First-principles data

rev-vdW-DF2//r²SCAN+rVV10 run on 1,2,4-triazole adsorbed on α-cristobalite SiO2(101) with 4.9 single silanols per nm², molecularly adsorbed at 0.61 per nm² (remark: the same calculation in r2SCAN+rVV10 missed its lab check) finished: adsorption energy (negative if bound) = -1.11 eV